DFT results

Crystal	Space group	Functional	Result
BiPd₂O₄	I4₁/a, tetragonal	DFT-r2SCAN	mean atoms-in-molecules (AIM) basin volume for Bi 15.8 Å³; mean atoms-in-molecules (AIM) basin volume for Pd 13.8 Å³; mean atoms-in-molecules (AIM) basin volume for O 10.9 Å³
Cu₂AlBSe₄	I4̄, tetragonal	r2SCAN shifted to the HSE06 gap	refractive index at 589 nm (E ⊥ c) 2.86; index of refraction for c-polarized light (589 nm) 2.85
CrIr8	I4/mmm	DFT-r2SCAN	Drude plasma frequency 7.06 eV; root-mean-square Fermi velocity 5.80 ×10⁵ m/s; resistivity–mean free path product (ρλ) 6.37 ×10⁻¹⁶ Ω m²; lowest plasma frequency ω_p 6.85 eV; ħω_p (max) 7.46 eV; resistivity–mean free path product along the best axis 5.65 ×10⁻¹⁶ Ω m²
InPaV₂O₈	I4̄, tetragonal	DFT-r2SCAN	hole effective mass in the ab plane 4.1 m_0; effective mass of holes in the c direction 1.1 m_0